Q: What does RPBE give for a 4-atom Mg cluster on θ-TaN(0001) terminated by one monolayer of NH in the next N positions (without surface reaction) (remark: the same calculation in r2SCAN+rVV10 missed its lab check; rests on an intact structure that is metastable against reacting with the surface; an idealized termination)?
A: The energy of the heaped or upright form less the flat-lying form is -0.42 eV.

Task: estimate the DFT-PBEsol result for a cluster of 2 ruthenium atoms on a silanized, (101)-oriented α-cristobalite SiO$_2$ substrate with 2.4 trimethylsilyloxy and 2.4 OH groups per square nanometre (without surface reaction) (remark: the same calculation in r2SCAN+rVV10 missed its lab check; may include a change of the surface itself; an atom lies within the surface; rests on an intact structure that is metastable against reacting with the surface; the flat form isn't level).
Answer: energy of the heaped or upright form less the flat-lying form 0.39 eV

Q: What does r²SCAN+rVV10 give for Zn_2 cluster on the hydroxylated ($\bar{1}$11) surface of monoclinic HfO$_2$ with 2.3 nm⁻² terminal OH and 2.3 nm⁻² bridging OH (without surface reaction) (remark: this method missed its lab check; the heaped form may be barely stable, or a saddle)?
A: The energy of the heaped or upright form less the flat-lying form is 0.49 eV.